Within DFT-r2SCAN, a two-dimensional structure of NbOS (+1.2% biaxial strain in its plane) is found to have an average DOS within approximately ±0.2 eV of the Fermi level of 1.177 states/eV per atom, a strain-induced change in total energy of 5.122 meV/atom and a mean in-plane 2D stress (positive = tensile) of 2.450 N/m.

Within PET-MAD-S 1.6 (machine-learned potential), Pb3Sn2ZnSe6 [P4mm] is found to have a V/N of 27.6 Å³/atom.

A sheet of ZnO (+0.75% biaxial strain in its plane) was studied in DFT-PBEsol, where its average nearest-neighbor distance equals 2.004 Å, its separation of the outermost nuclei along the surface normal equals 0.000 Å, its distance from oxygen to the closest atom in its first coordination shell equals 2.004 Å and its maximum first-shell O–neighbour separation r_max equals 2.004 Å.

A two-dimensional structure of NbWS3Se was studied in DFT-PBEsol (remark: doubtful), where its E_vac − E_F equals 5.91 eV.